First-principles data

- SnPbSeTe (Amm2, no. 38): MACE-MPA-0 (machine-learned potential) (remark: doubtful: it includes the strain energy of another functional's geometry) formation energy -0.39 eV per atom
- In2Cu2NiAuTa2 (P-4m2, no. 115): BLYP (remark: doubtful: it includes the strain energy of another functional's geometry) formation energy 0.21 eV per atom